DFT results

## Pb2CdSnTe4 (F222)
AM05 results
remark: doubtful: it includes the strain energy of another functional's geometry
E − E(I4/mmm ordering): -8.566 meV atom⁻¹

## Cs2CeI6 (P-3m1, No. 164)
M06-SX results
calculated minimum direct energy gap: 2.302 eV

## hexagonal Gd2O3 (P-3m1), +1.6% biaxial strain in the (11-20) plane
PBEsol results
magnetization M: 2.80 μB per atom

## NbWS4 (Cm)
GFN1-xTB (tight binding) results
volume: 16.3 A^3/atom

## MgIr2Sn2 (P4/nmm, No. 129)
r²SCAN+SOC results
remark: doubtful
D(E) averaged from about 0.2 eV below to about 0.2 eV above EF: 0.304 states/eV per atom

## YScO4 (Cm, No. 8), +0.5% biaxial strain in the (001) plane
PBEsol results
volume: 11.6 A^3/atom

## Ti3MoSi2 (P-3m1)
r2SCAN results
volume: 14.8 A^3/atom

## Ga3AlBSb5 (R3m, No. 160)
PBEsol results
wavenumber of the lowest-lying optical phonon at the Brillouin zone centre (negative if imaginary): 33.30 cm^-1

## H5AsCl2 (Imm2, No. 44)
vdW-DF2 results
electron band mass: 0.44 mₑ

## Zr2VS2Se4 (P3m1, No. 156)
r²SCAN+D3(BJ) results
volume: 22.9 A^3/atom

## NaFe2Sb2 (I4/mmm), -0.8% uniaxial strain along [100]
PET-OMat-S (machine-learned potential) results
volume: 21.2 A^3/atom

## Li2CaPbCl6 (R3, No. 146)
PET-OMAD-S (machine-learned potential) results
remark: without LO-TO splitting
highest-frequency Γ mode without LO–TO splitting: 274 cm^-1

## Ni6ZnPb (P-6m2, No. 187)
MACE-MPA-0 (machine-learned potential) results
bulk elastic modulus: 149 GPa

## Ir2Pt (P-3m1, No. 164)
LDA results
volume: 14.1 A^3/atom

## C6H2Br4 (P21/c)
PET-MAD-S 1.6+D3(BJ) (machine-learned potential) results
volume: 18.0 A^3/atom

## MoRh4Cu (I422, No. 97)
BEEF-vdW results
volume: 14.9 A^3/atom